Computed values

crystal, space group, method, result, experiment
MnMg3Te4, Pmn21, r²SCAN+rVV10 and HSE06, electronic dielectric constant 5.20; ionic contribution to the dielectric constant 2.24; refraction index 2.28; refractive index anisotropy (Δn) 0.030; reflectivity below the band gap 0.152; optical polarizability 36.7 Å³ per formula unit, -
NH4BAsO4F, Cc, HSE06, electronic dielectric constant 2.46; refraction index 1.57; refractive index anisotropy (Δn) 0.032; reflectivity below the band gap 0.049; optical polarizability 8.67 Å³ per formula unit, -
barium hafnium sulfide, Pnma, r2SCAN, electronic dielectric constant 6.27; ionic contribution to the dielectric constant 14.9; refraction index 2.50; refractive index anisotropy (Δn) 0.221; reflectivity below the band gap 0.184; optical polarizability 18.6 Å³ per formula unit, -
maricite-type VMgAgO4, -, HSE06, electronic dielectric constant 4.01; refraction index 2.00; refractive index anisotropy (Δn) 0.095; reflectivity below the band gap 0.111; optical polarizability 10.0 Å³ per formula unit, -
ScSe2, P-1, HSE06, electronic dielectric constant 7.84; refraction index 2.80; refractive index anisotropy (Δn) 0.666; reflectivity below the band gap 0.224; optical polarizability 12.6 Å³ per formula unit, -
SnAl2O4, Ama2, HSE06, electronic dielectric constant 3.37; refraction index 1.83; refractive index anisotropy (Δn) 0.089; reflectivity below the band gap 0.087; optical polarizability 10.4 Å³ per formula unit, -
monoclinic strontium chromate, -, HSE06, electronic dielectric constant 3.25; refraction index 1.80; refractive index anisotropy (Δn) 0.071; reflectivity below the band gap 0.082; optical polarizability 8.79 Å³ per formula unit, refractive index = 2.01
K2CoWO2(PO4)2, P41212, HSE06, electronic dielectric constant 2.86; refraction index 1.69; refractive index anisotropy (Δn) 0.040; reflectivity below the band gap 0.066; optical polarizability 20.9 Å³ per formula unit, -
AgRhP2O8, P-1, HSE06, electronic dielectric constant 5.21; refraction index 2.28; refractive index anisotropy (Δn) 0.456; reflectivity below the band gap 0.153; optical polarizability 20.2 Å³ per formula unit, -
KPO2NH, R-3, HSE06, electronic dielectric constant 2.41; refraction index 1.55; refractive index anisotropy (Δn) 0.018; reflectivity below the band gap 0.047; optical polarizability 5.97 Å³ per formula unit, -
Ag8SF6, R-3, HSE06, electronic dielectric constant 4.63; refraction index 2.15; refractive index anisotropy (Δn) 0.106; reflectivity below the band gap 0.134; optical polarizability 31.2 Å³ per formula unit, -
α-NaFeO2-type HfSrN2, R-3m, HSE06, electronic dielectric constant 7.45; refraction index 2.73; refractive index anisotropy (Δn) 0.152; reflectivity below the band gap 0.215; optical polarizability 9.30 Å³ per formula unit, -